Computed values

compound & space group & system & functional & remark & result \\
\hline
Na$_{3}$Sn (100) & I4/mmm, tetragonal & 7.2 Å film & r²SCAN+SOC & doubtful & density of states within about 0.2 eV of the Fermi level 0.358 states/eV per atom \\
TaW3Mo & Fmm2 & (010) surface, 9.0 Å film & r²SCAN & - & density of states within about 0.2 eV of the Fermi level 0.690 states/eV per atom \\
PtGe$_{2}$ & Pnnm, orthorhombic & - & GGA-PBEsol & - & density of states within about 0.2 eV of the Fermi level 0.351 states/eV per atom \\
CrB-type CaSi (100) & Cmcm, orthorhombic & 4.5 Å film & LDA & - & density of states within about 0.2 eV of the Fermi level 1.213 states/eV per atom \\
ScAuGe (11-20) & P6$_{3}$mc, hexagonal & 4.4 Å film & GGA-PBEsol & - & density of states within about 0.2 eV of the Fermi level 0.440 states/eV per atom \\
CuO (101) & P4$_{2}$/mmc, tetragonal & 5.0 Å film & vdW-DF2 & - & density of states within about 0.2 eV of the Fermi level 0.628 states/eV per atom \\
hcp Al & - & - & GGA-PBEsol & - & density of states within about 0.2 eV of the Fermi level 0.410 states/eV per atom; mean Fermi velocity 15.05 10⁵ m/s \\
MoSi$_{2}$ & - & (001) thin film, about 8 Å thick, with Ge for the outermost Si & GGA-PBE & doubtful & density of states within about 0.2 eV of the Fermi level 0.561 states/eV per atom \\